Calculated properties

Within r2SCAN, cubic PaUTc2 (Fm-3m) is found to have a mass density of 13.91 g/cc, an energy above the convex hull of competing phases of 157 meV per atom, an E_coh of 6.15 eV per atom and a DOS at the Fermi level of 1.17 per eV per atom.

Within r2SCAN, hexagonal LaMn2Ni3 (P6/mmm) is found to have a mass density of 7.51 g/cc, an energy above the convex hull of competing phases of 40 meV per atom, an E_coh of 4.29 eV per atom and a DOS at the Fermi level of 0.50 per eV per atom.

Within r2SCAN, Ca2MgWO6 (R3) is found to have a mass density of 5.47 g/cc, an energy above the convex hull of competing phases of 23 meV per atom and an E_coh of 6.08 eV per atom.

rhombohedral RbMnBr4 (R-3) was studied in PBE, where its mass density equals 3.61 g/cc, its energy above the convex hull of competing phases equals 24 meV per atom and its E_coh equals 2.75 eV per atom.

Within r2SCAN, cubic MoBe2 (Fd-3m) is found to have a mass density of 6.09 g/cc, an E_coh of 4.74 eV per atom and a DOS at the Fermi level of 0.157 per eV per atom. Measurements on MoBe2 (P63/mmc) find a density of 6.058 g/cm³ (X-ray density).

orthorhombic K2AlF5·H2O (Cmcm) was studied in r2SCAN, where its mass density equals 2.68 g/cc, its energy above the convex hull of competing phases equals -1 meV per atom and its E_coh equals 4.42 eV per atom.

Within PBE, Au3Zn (R2) is found to have a mass density of 15.92 g/cc, an energy above the convex hull of competing phases of -19 meV per atom, an E_coh of 2.71 eV per atom and a DOS at the Fermi level of 0.23 per eV per atom.

orthorhombic CsCu2Br3 (Cmcm) was studied in r2SCAN+rVV10, where its mass density equals 4.96 g/cc, its energy above the convex hull of competing phases equals 1 meV per atom and its E_coh equals 3.18 eV per atom.